Calculated properties

Task: estimate the DD-PBE0 on HSE06 geometries result for Si on the Hf site complexed with Si on the Hf site (Si_Hf–Si_Hf) in hafnon (hafnium(IV) silicate) (charge +3, spin 3/2, about C1 symmetry, nucleus: Si with 4 O at 1.60 to 1.67 Å, part of the defect, 4.03 Å from the atom with the most spin).
Answer: integrated spin magnetization in the atom's Voronoi volume 0.000 electrons

Task: estimate the DFT-HSE06 result for Hg on Si's site in 4H-SiC [P63mc] (4H polytype, charge +1, spin 3/2, on the hexagonal site of Si, about C3v symmetry, nucleus: Si with 4 C at 1.88 to 1.89 Å, 3.36 Å from the atom with the most spin, mean of 3 alike).
Answer: integrated spin magnetization in the atom's Voronoi volume -0.001 electrons, p-projected spin magnetization within the atom's PAW sphere -0.001 electrons and d-orbital spin population in the atom's PAW sphere 0.001 electrons

Q: What does r²SCAN on HSE06 geometries give for Zr at the Hf position complexed with Nb at the Hf position (Zr_Hf–Nb_Hf) in monoclinic hafnium(IV) oxide (charge 0, spin 1/2, about C1 symmetry, nucleus: Nb with 7 O at 2.00 to 2.26 Å, part of the defect and with the most spin)?
A: The integrated spin magnetization in the atom's Voronoi volume is 0.747 electrons.

Q: What does r²SCAN on HSE06 geometries give for Hg at the Sn position (Hg_Sn) in cassiterite (tin(IV) oxide) (charge +1, spin 1/2, about C2h symmetry, nucleus: Sn with 6 O at 2.05 to 2.11 Å, 3.65 Å from the atom with the most spin, mean of 4 alike)?
A: The integrated spin magnetization in the atom's Voronoi volume is 0.000 electrons.

Q: What does DD-PBE0 on HSE06 geometries give for Ag at the Hf position (Ag_Hf) in ordered Hf0.5Zr0.5O2 [Pc, monoclinic] (polar orthorhombic phase, Hf and Zr in alternate (001) planes, charge 0, spin 1/2, about C1 symmetry, nucleus: Hf with 7 O at 2.09 to 2.25 Å, 3.79 Å from the atom with the most spin)?
A: The integrated spin magnetization in the atom's Voronoi volume is 0.001 electrons.

Q: What does DD-PBE0 on HSE06 geometries give for Se at the As position complexed with O at the As position (Se_As–O_As) in cubic gallium monoarsenide (charge +1, spin 1/2, about Cs symmetry, nucleus: As with 4 Ga at 2.43 to 2.46 Å, 6.32 Å from the atom with the most spin) (remark: this charge is never the stable one)?
A: The integrated spin magnetization in the atom's Voronoi volume is 0.013 electrons.

Task: estimate the PBEsol on HSE06 geometries result for Fe on Ga's site next to Ge on Ga's site in wurtzite GaN [P63mc] (charge 0, spin 2, about C1 symmetry, nucleus: Ga with 4 N at 1.94 to 1.95 Å, 3.22 Å from the atom with the most spin).
Answer: integrated spin magnetization in the atom's Voronoi volume 0.009 electrons

Q: What does DFT-HSE06 give for Y at the Zr position complexed with Sc at the Zr position (Y_Zr–Sc_Zr) in baddeleyite (zirconium(IV) oxide) (charge -1, spin 1/2, about C1 symmetry, nucleus: Y with 7 O at 2.16 to 2.36 Å, part of the defect, 2.36 Å from the atom with the most spin) (remark: this charge is never the stable one)?
A: The integrated spin magnetization in the atom's Voronoi volume is -0.005 electrons, the spin-up minus spin-down s occupation in the atom's PAW sphere is -0.001 electrons, the p-projected spin magnetization within the atom's PAW sphere is -0.003 electrons and the d-orbital spin population in the atom's PAW sphere is -0.007 electrons.